Calculated properties

Formula & Space group & System & Theory & Remark & Result \\
\hline
Hf$_{3}$V$_{4}$O$_{16}$ & #122 & temperature: 300 & Boltzmann equation in r2SCAN+U & - & r2SCAN+U direction-averaged lattice thermal conductivity κ$_{L}$ at 300 K 1.72 W/(m·K); κ$_{lat}$ along the lowest-conductivity axis (T = 300 K, BTE, r²SCAN+U) 1.69 W/(m·K); ratio of maximum to minimum directional lattice thermal conductivity at 300 K from the Boltzmann transport equation with r2SCAN+U 1.07; mode-averaged phonon linewidth normalized by frequency at 300 K in r2SCAN with a Hubbard U correction 4.0 %; wave-like tunneling fraction of the lattice thermal conductivity at 300 K from the Boltzmann transport equation with r2SCAN+U 41.58 % \\
GdTaO$_{3}$ & #4 & (111) slab & DFT (r2SCAN) & may be polar & surface energy σ 1.6 J m-2 \\
Rb4Pd & P-3m1 & - & r2SCAN+rVV10 & - & calculated density 2.28 g/cm³; E$_{compound}$ − E$_{competing}$ phases 85 meV atom⁻¹; cohesion energy 1.47 eV per atom; density of states at the Fermi energy 0.67 per eV per atom \\
2H-CuInO$_{2}$ & - & - & r2SCAN+U & - & calculated band gap 0.9 eV \\
NaCr$_{3}$Te$_{3}$ & #176 & - & DFT (r2SCAN) & - & shear modulus μ 13 GPa; Young's modulus E 33 GPa \\
LiIn2PTe2 & I-4m2 & temperature: 300 & hybrid DFT (HSE06) & - & lattice thermal conductivity along the most conductive direction at 300 K from the Boltzmann transport equation with HSE06 11.47 W/(m·K); average isotopically pure lattice thermal conductivity at 300 K (BTE, HSE06) 9.09 W/(m·K); relative weight of the four-phonon channel in the scattering of phonons that carry heat, from HSE06-based Boltzmann transport at 300 K 24.1 %; phonon mean free path at 50% cumulative lattice thermal conductivity at 300 K (BTE, HSE06) 105.6 nm; κ$_{L}$ along a at 300 K (HSE06, BTE) 11.47 W/(m·K); κ$_{ph}$,b (300 K, HSE06 BTE) 11.47 W/(m·K) \\
Ge$_{4}$MoO$_{11}$ & #2 & - & DFT (r2SCAN) & - & B$_{0}$ 197 GPa \\
Ga$_{4}$Al$_{2}$O$_{9}$ & #165 & - & DFT (r2SCAN) & - & lattice contribution to the thermal conductivity along a at 300 K (Boltzmann transport, r2SCAN functional) 11.34 W/(m·K); κ$_{L}$ along b at 300 K (r2SCAN, phonon BTE) 11.34 W/(m·K); lattice thermal conductivity along [001] at 300 K obtained by solving the BTE with r2SCAN force constants 14.45 W/(m·K); mean free path above which phonons carry half of the heat at 300 K (Boltzmann transport, r²SCAN) 86.9 nm; mean κ$_{lat}$ at 300 K with no phonon–isotope scattering (r2SCAN phonon BTE) 12.53 W/(m·K); four-phonon contribution to the total scattering rate of heat-carrying phonons at 300 K (BTE, r2SCAN) 5.4 % \\
CaPtO$_{3}$ & #148 & temperature: 300 & Boltzmann equation in PET-MAD, on a structure that the potential relaxed and DFT didn't & - & average κ$_{L}$ at 300 K (MLIP, BTE) 6.92 W/(m·K); BTE-calculated κ$_{latt}$ in the direction of easiest heat flow at 300 K (ML interatomic potential) 7.97 W/(m·K); smallest principal value of the MLIP-based BTE lattice thermal conductivity tensor at 300 K 4.83 W/(m·K); max/min LTC anisotropy at 300 K (MLIP-BTE) 1.65; orientation-averaged phonon thermal conductivity at 300 K excluding phonon-isotope scattering (BTE with MLIP force constants) 6.94 W/(m·K); MLIP-predicted mean relative line width of the phonon modes at 300 K from the Peierls-Boltzmann equation 2.24 % \\
CuAu3Ga4Al4 & P-43m & - & r2SCAN, from the optical spectrum & - & ħω_p (Drude) 6.73 eV \\
BAs & #136 & carriers: holes & PBEsol, with HSE06's band energies & - & percentage of hole resistivity due to acoustic phonon scattering (rounded to the nearest 5%) 40 %; hole density-of-states effective mass (HSE06 bands) 0.36 m0 \\
FeB$_{2}$ & #191 & - & DFT (r2SCAN) & - & direction-averaged CLTE at 300 K (full QHA with r2SCAN) 7.8 ppm/K; r²SCAN fraction of the positive part of CTE(300 K) compensated by modes with γ$_{i}$ < 0 0.00 % \\
ScS & #194 & - & r2SCAN+rVV10, for the best-conducting or the mean polarisation & - & lowest plasmon resonance energy (max-conductivity or avg. polarization) 2.91 eV \\
AgZnScTe$_{3}$ & #160 & - & r2SCAN with the gap of HSE06, with independent particles & - & n$_{max}$ at 1550 nm 3.02 \\
Sr$_{4}$TiTa$_{3}$O$_{12}$ & #229 & - & r2SCAN, from the optical spectrum & - & ħω_p (Drude) 4.31 eV \\
BiTiSe$_{2}$ & #166 & - & r2SCAN+rVV10 & - & majority-minus-minority spin polarisation of the current 0.00 %; root-mean-square Fermi speed ⟨v_F²⟩^(1/2) 5.76 10⁵ m/s; smallest principal plasma frequency 2.41 eV; ρλ 17.5 10⁻¹⁶ Ω m²; product of bulk resistivity and mean free path along the most favourable axis 13.7 10⁻¹⁶ Ω m²; highest ρλ among the transport axes 38.5 10⁻¹⁶ Ω m² \\
Rb$_{4}$Hf$_{2}$(O$_{2}$)F$_{10}$ & #12 & - & hybrid DFT (HSE06) & - & calculated band gap 6.2 eV \\
Hg$_{2}$GeSe$_{4}$ & #82 & - & DFT (r2SCAN) & - & r2SCAN-calculated ε$_{inf}$ 9.43 \\
Be2GeO4 & I-42d & temperature: 300 & DFT (r2SCAN) & - & maximum directional lattice thermal conductivity at 300 K from the Boltzmann transport equation with r2SCAN 51.02 W/(m·K); mean κ$_{lat}$ at 300 K with no phonon–isotope scattering (r2SCAN phonon BTE) 54.90 W/(m·K); four-phonon contribution to the total scattering rate of heat-carrying phonons at 300 K (BTE, r2SCAN) 2.0 %; mean free path above which phonons carry half of the heat at 300 K (Boltzmann transport, r²SCAN) 124.1 nm; lattice contribution to the thermal conductivity along a at 300 K (Boltzmann transport, r2SCAN functional) 51.02 W/(m·K); κ$_{L}$ along b at 300 K (r2SCAN, phonon BTE) 51.02 W/(m·K) \\
Li2UP2 & P-3m1, trigonal & (0001) slab & r2SCAN+rVV10 & - & electron work function 2.8 eV \\
orthorhombic RhGe & - & spin-orbit: if heavy & anisotropic Eliashberg theory in r2SCAN & - & superconducting transition temperature from anisotropic Eliashberg theory in r2SCAN, including any correction for spin-orbit coupling 2.6 K \\
TlPbIn6O12 & R-3 & - & DFT (r2SCAN) & - & volume 14 Å^3/atom \\
Pb$_{3}$Th$_{5}$O$_{4}$ & #123 & (112) slab & DFT (r2SCAN) & - & electron work function 3.2 eV \\
rhombohedral LaFeO$_{3}$ & - & (01-18) slab & DFT (r2SCAN) & - & surface energy σ 1.3 J m-2 \\